[transition-state theory on HSE06-D3(BJ)//r²SCAN+rVV10] amorphous Si3N4 with 4.3 NH2 and 4.3 NH per nm², reaction N-H* + Ru(acac)2(CO)2 → N-Ru(acac)(CO)2* + Hacac (Ru(acac)2(CO)2 = bis(acetylacetonato)dicarbonylruthenium), 2.33 nm² cell, gas at 10 Pa (remark: r2SCAN+rVV10 missed its lab check on sticking probabilities; its edge-sharing tetrahedra may be unusually reactive; one patch of a glass that a learned potential made; the saddle may be that of another motion; the slab has a lower form): kB T² d ln k/dT for the reaction from the adsorbed state at 250 °C = 1.30 eV, log10[k(250 °C)/s⁻¹] for the adsorbed precursor state reacting = 0.0, log10(k_rev/s⁻¹) at 250 °C = 10.8, log10 of the reactive sticking coefficient at 250 °C = -9.8
[transition-state theory on optB88-vdW//r²SCAN+rVV10] methylated amorphous SiO2 with 2.8 Si-CH3/nm² and 1.4 OH/nm² (model of SiOCH), reaction [C9H17N2]* + Ru(tmm)(CO)3 → [C9H17N2]Ru(tmm)(CO)2* + CO (Ru(tmm)(CO)3 = tricarbonyl(trimethylenemethane)ruthenium) at a full inhibitor layer of 1,3-diisopropylimidazol-2-ylidene (bound by IiPr + H* → C9H17N2*; 0.7 per nm²), 1.45 nm² supercell, gas pressure 10 Pa (remark: not checked against measurements; a higher saddle may lie on the way; an upper limit; from a constrained structure, not a true saddle; one patch of a glass that a learned potential made; the slab may have a lower form; with estimated vibrations): kB T² d ln k/dT for the reaction from the adsorbed state at 250 °C = 2.57 eV, log10[k(250 °C)/s⁻¹] for the adsorbed precursor state reacting = -11.6, log10 of the reactive sticking coefficient at 250 °C = -23.0